First-principles data

TASK gives a Si vacancy near the interface of pseudomorphic Si0.5Ge0.5 on Si(001) (d_int = 7.7 Å in Si0.5Ge0.5 (interface #1), 1NN shell: 2 Ge, 2 Si) (remark: one site in one model; the same calculation in HSE06 missed its lab check) a thermodynamic charge transition level ε(0/-1) referenced to the Si0.5Ge0.5 valence band maximum of 0.27 eV and a thermodynamic charge transition level ε(-1/-2) referenced to the Si0.5Ge0.5 valence band maximum of 0.55 eV.